Computed values

[ωB97M-V/SMD//B3LYP-D4 with no outer waters] [Fe(C7H5O2)(H2O)5]²⁺ in aqueous solution, octahedral, sextet, ligand bound by 1 carboxyl O; ligand, in any protonation state: benzoate: Wiberg bond order from Fe to the ligand's carboxyl O = 0.47, lowest Wiberg bond order from Fe to water = 0.21, highest Wiberg bond order from Fe to water = 0.27